DFT results

InGaZnO4 (amorphous, low density, 4.75 g/cm³), O atom (of a hydroxyl; neighbours In at 2.06 Å (which has 4 O), In at 2.30 Å (5 O); H at 0.968 Å; 0.97 Å from the defect) at interstitial H (charge +1; as a hydroxyl; nearest metals In at 2.6 Å, In at 2.6 Å, Zn at 3.7 Å, Zn at 3.7 Å and Zn at 3.8 Å)
functional: r2SCAN
remark: not checked against measurements; a learned potential made the glass; without the cell's charged background, about 0.2 eV higher per unit of positive charge; with the core hole its sign may differ
initial-state contribution to the O 1s binding energy shift from the average over O atoms in the defect-free film: 0.73 eV
initial-state ΔBE(O 1s) vs. the same atom without the defect: 0.74 eV